Formula  Symmetry  Method  γ_surf [J m-2]
Rh₂IrTe₃(10-10) slab  #194  r²SCAN+rVV10  0.8
Y₅GeS₄(001) slab  #87  DFT (PBEsol)  0.7
Sn₃As₃P(100) slab  #199  DFT (r2SCAN)  0.4
LiAgAl₂Se₄(102) slab  #82  r²SCAN+rVV10  0.7